a rearranged form of amorphous SiO2 with free OH, after adsorbing 2.8 HCl per nm², 1.45 nm² cell by rev-vdW-DF2//r2SCAN+rVV10 (remark: a rebuilt layer, which a real surface needn't reach; one patch of a glass that a learned potential made) -> shift of the vacuum level from the unmodified surface (against the potential deep in the slab) 0.31 eV
hydroxylated β-Ga2O3(010), with 5.8 terminal OH and 5.8 bridging OH per nm², etch step *Ga + *OH + HBr(g) → *Ga-Br + H2O(g) (HBr turning OH into H2O), 1.37 nm² cell by rev-vdW-DF2//r2SCAN+rVV10 (remark: not checked against measurements; a better way to the gas may need less) -> desorption energy of the gaseous product 1.22 eV
gaseous GeN, name: germanium mononitride by binary-encounter-Bethe (BEB) theory on G0W0 levels//ωB97X-D3(BJ) (remark: this method missed its lab check) -> peak total electron-impact ionization cross section 5.71 Å²
O diffusion along the coherent interface of Cu(111) with two sheets of h-BN, 1:1 heterointerface supercell, azimuthal angle 0°, misfit strain of 0.7% and 0.7% accommodated in BN by RPBE+D4 (remark: the same calculation in r2SCAN missed its lab check; an idealized interface) -> migration barrier of the interstitial O (along [-101]) 0.65 eV, migration barrier of the interstitial O (along [1-21]) 0.65 eV
amorphous Ga-Zn oxide (Ga:Zn = 1:1), Ga atom (neighbours O at 1.84, 1.89 and 1.89 Å; H at 1.60 Å; nearest metal Zn at 2.84 Å; 1.6 Å from the defect) at an O vacancy holding one H (charge 0; as H on metal; the missing O was bonded to 2 Ga and 2 Zn; nearest metals Ga at 1.7 Å, Ga at 1.9 Å, Zn at 2.2 Å, Zn at 2.4 Å and Zn at 3.5 Å) by r2SCAN (remark: a learned potential made the glass; this form is never the stable one in HSE06) -> net s spin on the atom (in its PAW sphere) 0.015 electrons, net p spin on the atom (in its PAW sphere) 0.020 electrons, net d spin on the atom (in its PAW sphere) 0.003 electrons
MoP (P-6m2, hexagonal), diffusion of interstitial In by r2SCAN (remark: not checked against measurements) -> migration barrier (within the (001) plane) 2.14 eV, migration barrier (in all three dimensions) 2.70 eV, solution energy at the highest saddle (against bulk In) 9.98 eV, energy of the true interstitial above the lowest form, where it takes a host atom's site 2.01 eV, migration barrier as a true interstitial, never resting on a host atom's site 0.68 eV
amorphous indium zinc oxide with an atomic In:Zn ratio of 1:1, In atom (bonded to 5 O; 3.41 Å from the defect) at an O vacancy (charge 0; the missing O was bonded to 1 In and 2 Zn; nearest metals In at 1.2 Å, Zn at 1.8 Å, Zn at 1.8 Å, In at 3.4 Å and Zn at 3.5 Å) by LAK on r2SCAN geometries (remark: such values missed their lab check, which had only other elements; a learned potential made the glass) -> quadrupole coupling C_Q of ¹¹⁵In -147 MHz
amorphous gallium zinc oxide with an atomic Ga:Zn ratio of 5:1, Ga atom (bonded to 4 O; 3.30 Å from the defect) at interstitial H (charge -1; as H on metal; nearest metals Ga at 1.6 Å, Ga at 2.3 Å, Ga at 2.8 Å, Ga at 2.9 Å and Zn at 3.0 Å) by HSE06 on r2SCAN geometries (remark: such values missed their lab check; a learned potential made the glass; usually not the lowest form at this charge) -> quadrupole coupling C_Q of ⁷¹Ga -14.7 MHz